Simulation summary

| crystal | case | functional | remark | Ge 3d5/2 core ionization energy (relative to the vacuum level of the surface with no adsorbate, calibrated using one experimental peak) [eV] | germanium 3d5/2 core-electron binding energy shift (ΔCEBE) from the same level in the substrate [eV] | initial-state part of BE(Ge 3d5/2) − BE(substrate Ge 3d5/2) [eV] | final-state relaxation term in BE(Ge 3d5/2) − BE(substrate Ge 3d5/2) [eV] |
|---|---|---|---|---|---|---|---|
| clean (100) surface of germanium with p(2×2) ordering of buckled dimers | surface Ge atom (bonded to 3 Ge, and to C of the adsorbate; 0.5 Å below the adsorbate-free surface's top heavy atom) beside intact adsorbed hexafluoroacetylacetone (enol), coverage 0.78 per nm² | r2SCAN ΔSCF on r2SCAN+rVV10 geometries | its lab check passed, but had no case like this; a 3p hole stands in for the 3d one | 33.79 | -0.01 | -0.15 | 0.14 |